Calculated properties

With r²SCAN+rVV10, we obtain for a free-standing (101) film of 4 cation layers cut from polar orthorhombic (Pca21) HfO2 (polar axis c, with 1 × (F⁻ added on the positive face and O replaced by F on the negative face) per 36 Å² cell) (remark: not checked against measurements) a mean bond length of F bound to 1 cation (at the polarization's negative face) of 1.91 Å, a mean Bader charge of F bound to 1 cation (at the polarization's negative face) of -0.70 e, an average M–O_3c bond length on the negative polar face of 2.11 Å and a mean QTAIM charge of O coordinated by 3 cations at the negative-polarization surface of -1.31 e. With ωB97M-V/SMD//B3LYP-D4, we obtain for the hydrolysis of the Si-Si bond in SiH₂(OH)-SiH(SiH₃)₂ (a cluster model of silicon) in aqueous solution (neat H₂O, direct path not via an adduct, 3 added explicit H₂O) (remark: this method missed its lab check) a free energy of activation ΔG_act (25 °C, max. rise from reactants or any prior minimum) of 81.0 kJ mol⁻¹ and a per-bond log10 TST rate (rate in s⁻¹) in water alone at T = 25 °C of -1.4. With r²SCAN+rVV10, we obtain for wurtzite ZnO alloyed with Ca at 8.33% of the cation sites (zero stress, one Zn₄₄Ca₄O₄₈ special quasirandom structure (SQS)) an average Born effective charge of Zn perpendicular to the c axis of 2.07 e, an average cc component of the Born effective charge tensor of Zn of 2.11 e, an average Born effective charge of Ca perpendicular to the c axis of 2.28 e, an average cc component of the Born effective charge tensor of Ca of 2.36 e, an average Born effective charge of O perpendicular to the c axis of -2.09 e and an average cc component of the Born effective charge tensor of O of -2.13 e. Calculations on the gas-phase reaction AsH2 → AsH + H with CCSD(T)//PBE0-D3(BJ) yield a BDE at 298 K of 287.8 kJ mol⁻¹. Calculations on the gas-phase addition MoO2I2 + SiH4 → Mo(SiH3O)(OH)I2 with r²SCAN-D4//ωB97X-D3(BJ) (remark: not checked against measurements) yield a Δ‡H at 298 K (singlet PES, referenced to separated reactants) of 155.1 kJ mol⁻¹. With PBE0-D3(BJ)//ωB97X-D3(BJ), we obtain for the gas-phase dissociative ionization e⁻ + Mo(NtBu)2Cl → Mo(NtBu)2 + Cl⁺ + 2 e⁻ (remark: not checked against measurements; a ground state's spin is unsure) a 0 K thermochemical limit for the reaction of 17.72 eV. With r²SCAN on r²SCAN+rVV10 geometries, we obtain for a surface Al atom (bonded to 4 O, and to O of the adsorbate; 2.4 Å below the adsorbate-free surface's top heavy atom) beside intact adsorbed H2O on bare amorphous Al2O3 (coverage 0.90 per nm²) (remark: one small patch, and a learned potential made the glass; at best metastable, as a reacted form is lower) a Bader effective charge of aluminum in the ground state of 2.51 e and a final-state Bader charge of Al, including the core-hole charge of 2.96 e. With GGA-PBEsol, we obtain for randomly placed B atoms on Si sites in CoSi (space group P213) (3.1 per 100 lattice sites, or 6% of the Si sites) an rms displacement u_rms of atoms from their lattice sites of 0.05 Å and a largest principal strain against the perfect crystal at equal volume (in any cell, uncertain by up to 2 points) of 0.3 %. Calculations on an isolated neutral S–Y atom pair (most stable electronic state found within the spin-unrestricted approach) with scalar-relativistic r²SCAN yield a net number of unpaired spins at a separation of 1.1 Å of 3, a net number of unpaired spins at a separation of 1.2 Å of 3, a net number of unpaired spins at a separation of 1.3 Å of 3, a net number of unpaired spins at a separation of 1.4 Å of 1, a net number of unpaired spins at a separation of 1.5 Å of 1 and a net number of unpaired spins at a separation of 1.6 Å of 1. Calculations on interstitial H in a non-crystalline In-Ga-Zn mixed oxide (In:Ga:Zn = 4:1:1 by moles of metal) (174-atom model no. 7) with DD-PBE0 (remark: a learned potential made the glass; not checked against measurements; corrected for the glass's own relaxation) yield a thermodynamic transition level (+1/-1) below EC (most favorable site per charge state, only hydride configurations at q = -1) of -0.59 eV and an Ec − E(+1/-1), lowest-energy site for each charge state of -0.48 eV. With transition-state theory on ωB97M-V//r²SCAN+rVV10, we obtain for HfCl4 adsorbed on a full inhibitor layer of butylphosphonic acid (bound by BuPO3H2 + OH* → PC4H10O3* + H2O; 4.5 per nm²) on hydroxylated monoclinic ZrO2(-111), with 4.5 bridging OH per nm² (1.33 nm² cell) (remark: not checked against measurements; the reference layer relaxed to a lower form; with estimated vibrations) an Arrhenius E_des for intact molecular desorption at 250 °C of 1.58 eV, a log10(k_des/s⁻¹) for molecular desorption at 150 °C of -1.6, a log10(k_des/s⁻¹) for molecular desorption at 250 °C of 2.0 and a log10(k_des/s⁻¹) for molecular desorption at 350 °C of 4.5. Calculations on the etch step (*Ge)2(*GeBr)GeBr + HBr(g) → (*Ge)(*GeBr)GeBr2 + *GeH (HBr breaking the Ge-Ge back bond) on Ge(100)-(2×1):Br with one Br per dimer atom (simulation cell of 1.28 nm²) with RPBE//r²SCAN+rVV10 (remark: r2SCAN+rVV10 missed its lab check on barriers; a higher saddle may lie on the way; a lower path may exist) yield a forward barrier from the adsorbed state of 2.29 eV, a saddle-point energy relative to the separated-reactant asymptote of 2.36 eV, a backward barrier of 1.02 eV and an overall reaction barrier, taken as the greatest climb from any state to one after it of 2.36 eV. With rev-vdW-DF2, we obtain for an ordered monolayer of the aminosilane C16H37NSi (O-H* + R-SiMe2(NMe2) → O-SiMe2R* + HNMe2, R = dodecyl) on α-quartz SiO₂(0001) with a surface concentration of geminal silanols of 9.7 × 10¹⁴ cm⁻² (2.44 molecules/nm², 2 per cell) (remark: this kind of calculation missed its lab check; such tilts were far too large) an average cant angle of the tails, measured from the surface normal of 61.5 degrees. With r²SCAN+rVV10, we obtain for polar o-Hf₀.₅Zr₀.₅O₂ with 9.38% of the cations replaced by Cd and 4.69% of the O sites left vacant as compensation (zero stress, one Zr₁₅Hf₁₄Cd₃O₆₁ special quasirandom structure (SQS)) (remark: the polar phase is strongly distorted; a more distorted form of the stress-free polar phase is lower) a mean net Bader charge of Cd of 1.35 e, a mean net Bader charge of Hf of 2.72 e, a mean net Bader charge of Zr of 2.68 e and a mean net Bader charge of O of -1.35 e. With PBEsol + dilute-defect thermodynamics, we obtain for Ta₂Si (space group No. 140) (0.2 atomic percent excess silicon) (remark: the same calculation in r2SCAN missed its lab check on diffusion in compounds; a lower path may exist) an effective activation energy for diffusion along c via the Si antisite-vacancy pair at 300 °C (formation + migration) of 4.56 eV. Calculations on Tiᵢ in hexagonal La₂O₃ (space group No. 164) with DD-RSH-CAM (remark: a lower state may be missing; a further charge may be stable; this method missed its lab check) yield a highest stable charge state of 4 e and a lowest charge state that is stable of -2 e.